Simulation summary

* Ag3S2SbSe2 in C2, monoclinic, (100) slab, outermost layer Ag, subsurface Se, from the bulk band edges: r2SCAN+rVV10 electron affinity χ 4.98 eV
* thenardite-type silver sulphate, (010) slab, outermost layer 2 O, subsurface Ag, from the bulk band edges: DFT-r2SCAN electron affinity χ 4.68 eV
* C14H10Li2O6 in P21/c, (10-2) surface, ending in H over H and 2 C, from the bulk band edges: DFT-HSE06 electron affinity χ 3.76 eV
* CuAu-ordered Ga0.5Al0.5N in P-4m2, tetragonal, (112) slab, outermost layer GaAlN2, subsurface GaAlN2, from the bulk band edges: DFT-HSE06 electron affinity χ 2.50 eV
* potassium neodymium tungstate (KNdW2O8) in C2/m, monoclinic, (11-1) slab, outermost layer O, subsurface O, O and WO2, from the bulk band edges: DFT-HSE06 (remark: 4f levels left out) electron affinity χ 2.66 eV
* Cr9In7S24 in Cm, monoclinic, (010) slab, outermost layer In, subsurface 2 S, InCr2S4, 2 S, Cr and CrS, from the bulk band edges: DFT-r2SCAN electron affinity χ 4.96 eV
* CdCl2-type nickel(II) iodide in R-3m, rhombohedral, (10-110) slab, outermost layer I, subsurface Ni, from the bulk band edges: DFT-HSE06 electron affinity χ 3.97 eV
* Au2O4Sr in I41/a, tetragonal, (121) slab, outermost layer Au, subsurface O, from the bulk band edges: DFT-r2SCAN electron affinity χ 4.15 eV
* ZnTiN2 in P3m1, (11-20) surface, ending in ZnTiN2 over ZnTiN2, from the bulk band edges: DFT-HSE06 electron affinity χ 2.68 eV
* SnO2 in Pbcn, (010) surface, ending in 2 O over 2 Sn, from the bulk band edges: DFT-HSE06 electron affinity χ 5.50 eV; vs expt.: SnO2 (rutile, P42/mnm): electron affinity 4.5 eV (approximate, from conduction band minimum versus vacuum)
* Ba2H3NO6 in P-62m, hexagonal, (20-21) slab, outermost layer half a plane of OH, subsurface O, from the bulk band edges: DFT-r2SCAN electron affinity χ 2.51 eV
* O5PW in Pna21, orthorhombic, (100) slab, outermost layer O, subsurface P, from the bulk band edges: r2SCAN+U electron affinity χ 7.11 eV
* Ca3GeN3 in R-3, rhombohedral, (10-11) slab, outermost layer Ca, subsurface N, from the bulk band edges: DFT-r2SCAN electron affinity χ 1.85 eV
* AgFeO7V2 in P-1, triclinic, (100) slab, outermost layer O, subsurface O and AgFe, from the bulk band edges: r2SCAN+U electron affinity χ 5.23 eV
* trirutile magnesium tantalate, (100) slab, outermost layer 3 O, subsurface MgTa2, from the bulk band edges: DFT-HSE06 electron affinity χ 4.62 eV
* MgRuO4 in P2/c, (110) surface, ending in 2 O (out of 3 O) over O (out of 3 O) and O, from the bulk band edges: DFT-r2SCAN electron affinity χ 6.10 eV